Simulation summary

| Formula | System | Theory | Remark | A_iso(¹¹⁵In) [MHz] | A_min(¹¹⁵In) (hyperfine principal value of smallest magnitude) [MHz] | ¹¹⁵In HFCC (intermediate-magnitude principal component) [MHz] | ¹¹⁵In A-tensor principal value (largest by absolute value) [MHz] |
|---|---|---|---|---|---|---|---|
| amorphous InGaZnO4 (cooled at 270 K/ps) | In atom (neighbours O at 2.07, 2.16, 2.18, 2.33 and 2.34 Å; H at 1.88 Å; nearest metal Ga at 2.96 Å; 1.88 Å from the defect) at an O vacancy holding one H (charge 0; as H on metal; the missing O was bonded to 2 In and 1 Ga; nearest metals In at 2.0 Å, In at 2.1 Å, Ga at 2.2 Å, Ga at 3.4 Å and In at 3.5 Å) | LAK on r2SCAN geometries | not checked against measurements; a learned potential made the glass; the structure isn't a minimum in HSE06; the isotropic part lacks core polarization; this form is never the stable one in HSE06 | 754 | 713 | 714 | 835 |